With DFT-r2SCAN, we obtain for an O atom (bonded to 2 In, 1 Ga and 1 Zn; to 2 In and 1 Ga without the defect; 3.56 Å from the defect) at an O vacancy (charge 0; the missing O was bonded to 1 In, 1 Ga and 2 Zn; nearest metals Zn at 1.6 Å, Zn at 1.7 Å, In at 2.1 Å, Ga at 2.9 Å and Ga at 3.7 Å) in amorphous indium gallium zinc oxide with an atomic ratio of In:Ga:Zn = 1:1:2 (remark: not checked against measurements; a learned potential made the glass; includes a lasting rearrangement of the glass; with the core hole its sign may differ) a ΔE$_B$(O 1s, initial state) with respect to the pristine-film O average of 0.20 eV and an initial-state contribution to the O 1s binding energy shift, referenced to the same atom with no defect present of 0.09 eV.
With RPBE-D3//r²SCAN+rVV10, we obtain for HBr adsorbed on Si0.5Ge0.5(100)-(2×1), with one Cl on each dimer atom (coverage 0.82 per nm², intact) (remark: not checked against measurements; one random arrangement of the alloy) an adsorption energy E$_{ads}$ (negative = exothermic) of -0.15 eV.
With r²SCAN+rVV10, we obtain for the band of the rock of CH3 bonded to Si (mixed with the antisymmetric Si-C stretch of CH3 bonded to Si; the 2nd highest in wavenumber of 3 such; 2 modes per cell) at the reacting site after the step O-H* + SiMe3(NMe2) → O-SiMe3* + HNMe2 on OH-terminated monoclinic ZrO$_2$($\bar{1}$11) (4.5 bridging OH nm⁻²) (slab model with a cell area of 1.3 nm²) (remark: the product may have lower forms) a band composition (share of the assigned motion) of 64 %.
With rev-vdW-DF2, we obtain for the reaction CHCHCCHCH* → CHCHCCH* + CH* on Cu(111) (remark: this method missed its lab check) an E$_a$ from the adsorbed reactant of 2.09 eV.